scattering in proportion to the density of states in r2SCAN predicts that iron diboride [#62] (temperature: 900) has a thermoelectric power of the undoped compound at 900 K, with relaxation time inversely proportional to the density of states of 370 uV/K.
scattering in proportion to the density of states in r2SCAN with spin-orbit coupling predicts that SrCaSi [#62] (temperature: 900) has a thermoelectric power of the undoped compound at 900 K, with relaxation time inversely proportional to the density of states of -473 uV/K.